Simulation summary

Ga12Te9Se2S (space group P31m)
functional: PBE
remark: doubtful: it includes the strain energy of another functional's geometry
energy of mixing ΔE_mix (reference states: Ga4Te3Se and Ga4Te3S, both in space group P3m1): -1.055 meV/atom